Simulation summary

compound	space group	system	theory	remark	result
intermetallic Mg2Zn	C2/c, #15	(0 0 1) facet, film 7.5 angstroms in thickness	GGA-PBE	-	specific surface energy 0.59 J m-2
Pb2ZrTiO6	I4mm	Br substituting for O (site 2 of 3), 1 in 18	GGA-PBEsol	-	energy of substitution 3.93 eV
Ti2Mo2CN	I-4m2	(100) surface, 6.4 Å film	r²SCAN	-	work function φ 3.98 eV
SnPbSi3Ge5	Cm, #8	-	GGA-PBE	-	density of electronic states g(E) within roughly 0.4 eV on either side of the Fermi level 0.096 states/eV per atom; mixing enthalpy with respect to Cm Sn2Si3Ge5 and Cm Pb2Si3Ge5 1.837 meV per atom
RuNiAl2	P4/mmm	neutral Ru vacancy, 32-atom cell	GGA-PBE	-	density of electronic states g(E) within roughly 0.4 eV on either side of the Fermi level 0.416 states/eV per atom
Ge3C	P-6m2, #187	(11-20) facet, film 5.4 angstroms in thickness	GGA-PBEsol	doubtful	density of electronic states g(E) within roughly 0.2 eV on either side of the Fermi level 0.274 states/eV per atom
LaYTaNbO8	C2	-	HSE06@PBE	-	computed band-gap energy 5.66 eV
Hf2TiC3 (hafnium titanium carbide)	Immm, #71	(0 0 1) facet, film 4.8 angstroms in thickness	GGA-PBEsol	-	computed band-gap energy 0.00 eV
intermetallic MnFeNi2	I-4m2, #119	(1 0 0) facet, film 3.6 angstroms in thickness	GGA-PBEsol	doubtful: it includes the strain energy of another functional's geometry	specific surface energy 2.65 J m-2
CdZn2O3	Imm2	(010) surface, 15.0 Å film	GGA-PBEsol	-	mean nearest-neighbour distance 1.978 Å; film thickness measured between the outermost atomic centers 13.68 Å; shortest interatomic distance d_min 1.858 Å
WSeS	P-3m1, #164	two-dimensional crystal, 3 monolayers	LAK	doubtful	IP 4.58 eV
Ga3P3H2	R3m, #160	Ge atom occupying a P lattice site (site 3 of 3), 1 out of 12	DFT-LDA	doubtful: the moment doesn't fit the electron count, so bands are partly filled on this k-mesh	net μ_spin per cell 0.538 Bohr magnetons; max. atomic spin moment m_s 0.048 Bohr magnetons
GaTe (gallium telluride)	-	neutral Te vacancy in a sheet, supercell of 36 atoms at an in-plane biaxial strain of +2.4%	HSE	-	computed largest spacing between adjacent energy levels near the Fermi level 0.664 eV; computed energy gap between occupied and unoccupied states 0.664 eV
PbSnSeTe	R3m, #160	-	r²SCAN	-	unit-cell edge length a 4.438 Å; cell length c 21.73 Å; mass density 7.156 g/cc; mean nearest-neighbour distance 3.088 Å; shortest interatomic distance d_min 3.030 Å
ScInN2 (scandium indium nitride)	R-3m, #166	(10-10) facet, film 3.8 angstroms in thickness	GGA-PBEsol	-	specific surface energy 1.77 J m-2
Nb2CN	Pmmn, #59	(0 0 1) facet, film 18.8 angstroms in thickness	r²SCAN	-	work function φ 3.39 eV